Computed values

Task: estimate the DFT-PBEsol result for ordered PtGe$_{1.5}$Si$_{0.5}$ [Aem2, orthorhombic].
Answer: ΔH$_{f}$ -0.35 eV/atom

Task: estimate the HSEsol result for AlB2-type CrB$_{2}$ ((0001)-plane biaxial strain: -1%) (remark: doubtful).
Answer: strain energy 3.701 meV per atom and mean in-plane stress σ$_{∥}$ (positive = tensile) -7.892 GPa